Calculated properties

| Crystal | System | Functional | Remark | Result |
|---|---|---|---|---|
| surface-hydroxylated m-HfO$_{2}$(-111) (2.3 OH_t and 2.3 OH_br per nm²) | Cl atom (in Cl3Si; bonded to Si, and to Hf of the surface; one of 2 alike) of reacted SiCl4 (split into Cl3Si (on Hf and O) and Cl (on Hf)), coverage 0.76 per nm² | r²SCAN on r²SCAN+rVV10 geometries | other products may be lower | Bader atomic charge q(Cl) in the electronic ground state -0.72 e; Bader charge on Cl in the core-hole state, including the charge of the hole 0.00 e; ΔN$_{Bader}$ of the adsorbate (core-hole state minus ground state, overestimates charge transfer) 0.18; range of initial-state Cl 2p3/2 core-level shifts among like atoms (max − min) 0.22 eV |
| p(2×2) asymmetric-dimer reconstruction of clean Si(100) | Cl atom (bonded to Si, and to Si of the surface) of intact adsorbed Si2Cl6, coverage 0.85 per nm² | r²SCAN on r²SCAN+rVV10 geometries | at best metastable, as a reacted form is lower | Bader atomic charge q(Cl) in the electronic ground state -0.74 e; Bader charge on Cl in the core-hole state, including the charge of the hole -0.09 e; ΔN$_{Bader}$ of the adsorbate (core-hole state minus ground state, overestimates charge transfer) 0.23 |